A neutral Al vacancy defect ($\mathrm{v_{Al}}$) (next to 8 Al, 3 Nb and 1 Ti) in TiNbWAl$_9$ (Cm) (36-atom cell, from the pure elements) was studied in r²SCAN, where its defect formation energy equals 2.6 eV. TaVSi (Pnma) was studied in PET-OMat-S (machine-learned potential), where its energy of formation equals -0.6 eV/atom. A (101) slab of CuGaAl (P4/nmm) (9.9 Å film) was studied in r²SCAN, where its density of states within about 0.2 eV of the Fermi level equals 0.438 states/eV per atom. Cs2BrClF12 (R-3) was studied in LDA, where its hole mass (harmonic mean over directions) equals 3.247 m_e and its energy of mixing from CsClF6 and CsBrF6 in the R-3 structure equals 0.857 meV/atom.